Computed values

DFT-r2SCAN predicts that Ce1 K1 P2 S6 (P2_1/c) has an energy of formation of -1.17 eV per atom. r²SCAN+U predicts that Co1 Mo1 O6 Sr2 (P-1) has a field gradient Vzz (Sr) of -3.09 ×10²¹ V/m², a field gradient's asymmetry (Sr) of 0.37, a quadrupole coupling size (Sr) of 22.8 MHz, a highest NQR line (Sr) of 3.76 MHz, a field gradient Vzz (Co) of 10.2 ×10²¹ V/m² and a field gradient's asymmetry (Co) of 0.21. DFT-r2SCAN gives Cr1 Rh6 Sc1 (P4/mmm) a mean spins with what they induce (Cr) of 1.76 μB. r²SCAN+rVV10 predicts that Cs1 I4 K1 Rb2 (P2/m) has a mean electron mass of 0.35 electron masses. DFT-r2SCAN gives In1 Pd6 Zn3 (P2_1/m) a mean Bader basin volume (Pd) of 16.5 Å³, a mean Bader basin volume (Zn) of 11.2 Å³ and a mean Bader basin volume (In) of 15.3 Å³. DFT-r2SCAN predicts that Nb2 Pt1 Rh1 (P4/mmm) has an absorption of a small sphere in water (400 to 700 nm) of 11 μm²/μm³ and an absorption of a small sphere in water (700 to 1350 nm) of 4.6 μm²/μm³. DFT-r2SCAN predicts that Cu3 Pd1 Y2 (Pmm2) has a plasma frequency of 4.87 eV, a rms Fermi velocity of 5.35 ×10⁵ m/s, a resistivity times mean free path of 12.2 ×10⁻¹⁶ Ω m², a lowest plasma frequency of 3.91 eV, a highest plasma frequency of 5.29 eV and a resistivity times mean free path along best axis of 10.4 ×10⁻¹⁶ Ω m². DFT-r2SCAN gives Ta3Al (Pm-3n) a unscreened plasma energy of free electrons of 4.60 eV, a lowest plasmon of 19.71 eV, a sunlight absorbed by an opaque piece of 39 %, a daylight through a 10 nm film of 16 % and a mean interband ε2 from 800 to 2500 nm of 34. DFT-r2SCAN predicts that Al3 La1 Rh2 (P6/mmm) has an interband ε2 (0.5 eV) of 100, an interband ε2 (0.75 eV) of 54, an interband ε2 (1 eV) of 30, an interband ε2 (1.25 eV) of 17, an interband ε2 (1.5 eV) of 12 and an interband ε2 (2 eV) of 10. DFT-r2SCAN predicts that Sr2Ni7 (R-3m) has a computed band gap of 0.00 eV. DFT-r2SCAN gives Cu1 Sn4 Sr1 (P2_1/m) an elastic constant (C44) of 10.5 GPa, an elastic constant (C55) of 23.4 GPa, an elastic constant (C66) of 24.9 GPa, an elastic constant (C15) of -0.4 GPa, an elastic constant (C25) of -0.3 GPa and an elastic constant (C35) of -0.1 GPa. r²SCAN+rVV10 predicts that Ba2Ag3ZnSb4 (P-4m2) has a permittivity at 633 nm (ε1) of 11 and a permittivity at 633 nm (ε2) of 13. r²SCAN+rVV10 gives Cs1 K1 P2 Yb2 (P4mm) a band centre from the valence band top (filled shells, Yb 4f) of -0.09 eV, an electrons per atom (filled shells, P 3p) of 4.2 and a band centre from the valence band top (filled shells, P 3p) of -2.64 eV. DFT-r2SCAN gives Hf3 Te1 (I-4) a states at Fermi level with spin-orbit coupling of 0.59 per eV per atom. DFT-r2SCAN predicts that Hf5 Zn4 Zr1 (P4/mmm) has a plasma frequency of 2.69 eV, a rms Fermi velocity of 3.29 ×10⁵ m/s, a resistivity times mean free path of 25.2 ×10⁻¹⁶ Ω m², a lowest plasma frequency of 1.14 eV, a highest plasma frequency of 3.20 eV and a resistivity times mean free path along best axis of 18.6 ×10⁻¹⁶ Ω m². DFT-r2SCAN gives Mo3 Si4 Tb2 (P2_1/c) a mean Bader basin volume (Tb) of 15.7 Å³, a mean Bader basin volume (Mo) of 16.7 Å³ and a mean Bader basin volume (Si) of 17.5 Å³. r²SCAN shifted to the HSE06 gap gives Ag2CuAsO4 (P1) a computed onset above band gap of 0.60 eV, an onset of direct absorption at 10 per μm of 1.85 eV, a direct absorption at 589 nm of 15 per μm and an efficiency of an ideal solar cell 0.5 μm thick by direct absorption of 16.3 %. r²SCAN+U+rVV10 gives Br4 H1 Mn1 (P-1) a field gradient Vzz (Mn) of 0.28 ×10²¹ V/m², a field gradient's asymmetry (Mn) of 0.42, a quadrupole coupling size (Mn) of 2.26 MHz, a highest NQR line (Mn) of 0.656 MHz, a field gradient Vzz (H) of 1.22 ×10²¹ V/m² and a field gradient's asymmetry (H) of 0.01. r²SCAN+rVV10 predicts that Se3 Sn3 Te1 (P2_1/m) has a volume of 29.5 Å³ per atom. r²SCAN+rVV10 gives Bi2 K3 Nd1 Se6 (C2/m) an electrons per atom (filled shells, K 3p) of 6.0, a band centre from the valence band top (filled shells, K 3p) of -13.14 eV, an electrons per atom (filled shells, Nd 5d) of 1.8, an electrons per atom (filled shells, Bi 6s) of 2.0, a band centre from the valence band top (filled shells, Bi 6s) of -9.68 eV and an electrons per atom (filled shells, Bi 6p) of 2.2. DFT-r2SCAN predicts that Al3 Ca1 Ge1 (I4mm) has an absorption of a small sphere in water (400 to 700 nm) of 11 μm²/μm³ and an absorption of a small sphere in water (700 to 1350 nm) of 5.3 μm²/μm³. DFT-r2SCAN predicts that Au2 N1 Y6 (P2_1/c) has a resistivity times mean free path along worst axis of 45.3 ×10⁻¹⁶ Ω m². DFT-r2SCAN predicts that Ag1 F6 Zn1 (R-3) has a nearest neighbours (Zn–F) of 1.98 Å and a nearest neighbours (Ag–F) of 1.99 Å. DFT-r2SCAN predicts that Ag2 Bi1 Pd5 (I4/mmm) has a states at Fermi level with spin-orbit coupling of 0.45 per eV per atom.